Formula & Space group & System & Theory & Remark & Result \\
\hline
monoclinic HfO2 & P21/c & Te on O's site, on the O site with 3 Hf neighbours at a mean 2.08 Å, net spin 1 μB at charge +1 and 0 μB at charge 0 & HISS + one-dimensional multiphonon theory with HSE06 coupling & it has rearranged away from the named sites; one charge is never the lowest (negative U); other routes probably dominate; depends on where the coupling is taken; such values missed their lab check badly, and real capture can be far faster & electron capture cross section by direct multiphonon emission at 300 K for the defect in charge state +1 9e-24 cm² \\
4H-carborundum & - & Au$_{i}$, net magnetization 1 μB (q = 0), 0 μB (q = -1), metastable geometry for q = 0 & HISS + one-dimensional multiphonon theory with HSE06 coupling & one charge is never the lowest (negative U); such values missed their lab check badly, and real capture can be far faster & electron capture cross section by direct multiphonon emission at 300 K for the defect in charge state 0 8e-17 cm² \\
β-trisilicon tetranitride & - & Ir$_{Si}$, μ$_{tot}$(q = +1) = 0 μB, μ$_{tot}$(q = 0) = 1 μB & DD-r²SCAN + one-dimensional multiphonon theory with HSE06 coupling & depends on where the coupling is taken; such values missed their lab check badly, and real capture can be far faster & hole capture cross-section σ$_{p}$ at 300 K via direct multiphonon emission, defect charge q = 0 before capture 1.1e-19 cm² \\
GaN (gallium mononitride) & - & (Si$_{Ga}$ + V$_{N}$) complex, μ$_{tot}$(q = +1) = 1 μB, μ$_{tot}$(q = 0) = 0 μB & r²SCAN + one-dimensional multiphonon theory with HSE06 coupling & a lower electronic state was found; the pair isn't bound at some charges; other routes probably dominate; such values missed their lab check badly, and real capture can be far faster & electron capture cross section by direct multiphonon emission at 300 K for the defect in charge state +1 2.7e-19 cm² \\